optB88-vdW//rev-vdW-DF2 predicts that the step Ta(CH<sub>3</sub>)I<sub>4</sub>* + H* → TaI<sub>4</sub>* + CH<sub>4</sub>* on Al<sub>3</sub>Ta(110) with Al termination (remark: this method puts whole depositions too far uphill) has a reaction energy at infinite separation of the adsorbed species of -1.49 eV.

RPBE//rev-vdW-DF2 predicts that CH<sub>4</sub>(ads) → CH<sub>3</sub>(ads) + H(ads) on the Mo(321) surface (remark: not checked against measurements) has a reaction energy at infinite separation of the adsorbed species of -0.77 eV.